First-principles data

Compound & Symmetry & Case & Method & Remark & Result \\
\hline
Ir & Fm-3m & (111) coherent twin boundary, ε_zz = −3% (z ∥ plane normal), enthalpy at the corresponding fixed σ_zz & DFT-r2SCAN & rough & dilatation normal to the fault plane -0.01 Å \\
AlAs & F-43m & (111) coherent twin boundary, ortho-twin, ε_∥ = −2% (biaxial) & DFT-r2SCAN & - & dilatation normal to the fault plane 0.007 Å; −eΔφ across the fault, going toward the cation face (φ = electrostatic potential) 0.016 eV \\
BAs & F-43m & antiphase domain boundary on (110), translated parallel to the fault from the ideal position, stretched 3% perpendicular to it at constant stress, mechanical work included & DFT-r2SCAN & - & dilatation normal to the fault plane 0.015 Å \\
Re & P6_3/mmc & (0001) I1 intrinsic stacking fault & DFT-r2SCAN & rough & dilatation normal to the fault plane 0.00 Å \\
SiC & F-43m & (111) coherent twin boundary, rotation twin, p = 10×10²⁰ cm⁻³ & DFT-r2SCAN & - & dilatation normal to the fault plane 0.009 Å \\
Al & Fm-3m & inclusion of four hexagonally stacked layers on (111), both faces together & DFT-r2SCAN & rough & dilatation normal to the fault plane 0.10 Å \\
GaP & P63mc & inclusion of four cubically stacked layers on (0001), both faces together & DFT-r2SCAN & - & dilatation normal to the fault plane -0.069 Å; −eΔφ across the fault, going toward the cation face (φ = electrostatic potential) 0.012 eV \\
CdS & P6_3mc & (0001) extrinsic stacking fault & DFT-r2SCAN & - & dilatation normal to the fault plane 0.017 Å; −eΔφ across the fault, going toward the cation face (φ = electrostatic potential) -0.118 eV \\
GaAs & P63mc & inversion domain boundary of the type IDB* on (11-20) & DFT-r2SCAN & - & dilatation normal to the fault plane 0.091 Å \\
CdTe & F-43m & antiphase domain boundary on (110), translated parallel to the fault from the ideal position, stretched 3% perpendicular to it at constant stress, mechanical work included & DFT-r2SCAN & - & dilatation normal to the fault plane 0.172 Å \\
ZnO & P63mc & I2 stacking fault on (0001), with 10×10²⁰ free holes per cm³ & DFT-r2SCAN & - & dilatation normal to the fault plane 0.023 Å \\
deformation-type (intrinsic) stacking fault on (111) in a random fcc Cu0.75Ag0.25 alloy & - & no segregation & DFT-r2SCAN & rough & dilatation normal to the fault 0.02 Å \\